RbAuC2 (P4/mmm), (110) surface, 12.6 Å film by HSE06 -> mean nearest-neighbour (NN) spacing 1.923 angstrom, film thickness (nucleus to nucleus) 9.649 angstrom, min. internuclear distance 1.235 angstrom
Fr2MnCl4 (I4/mmm), S substituting for Cl (next to 1 Mn), 1 in 16 by r2SCAN+rVV10 -> total spin magnetic moment of the cell 1 μ_B, largest on-site spin moment 4.540 μ_B
trigonal Mg₃Y₃AuAgCu (#143), neutral Cu-on-Mg antisite defect, 27-atom host supercell, chemical potentials taken from the elemental phases by PBEsol -> E_f 0.40 eV
(110) cubic MnRh₂Ga surface (#225), t_film = 4.2 Å by HISS -> vacuum work function 4.60 eV
monoclinic Cu₄Zn₂TiGeS₈ (#6) by PET-OMAD-S (machine-learned potential) -> transverse elastic wave velocity in the polycrystal 2.574 km/s, Debye characteristic temperature from elastic data 327.1 K
orthorhombic Pb₄SeTe₃ (#47), Sb substituting for Pb (site 2 of 3), 1/16 substitution by r²SCAN (remark: doubtful) -> substitution energy 1.54 eV
Ir2RhAl8 (Immm) by SOGGA -> average DOS within approximately ±0.4 eV of the Fermi level 0.265 states/eV per atom
hexagonal Sn (#194) by PBEsol+D3 -> average DOS within approximately ±0.2 eV of the Fermi level 0.046 states/eV per atom